Computed values

At the PBEsol level, β-cobalt pyrophosphate shows an electronic density of states near the Fermi level (within about 0.4 eV) of 0.544 states/eV per atom, a spin polarisation in the vicinity of the Fermi level of -99.58 % and a largest single-site spin moment (m_max) of 2.614 Bohr magnetons.

At the DD-r²SCANH level, H4Hg2N2BrCl (space group Pmm2) (-1.2% biaxial strain in the (001) plane) shows a computed minimum vertical band gap of 4.661 eV.

At the PBEsol+D3 level, Mg2Sn2P3As (space group C2) shows an electron band mass of 0.11 m_e.

At the LDA (VWN) level, C15 PuPt2 shows a total magnetic moment per atom of 1.71 Bohr magnetons per atom.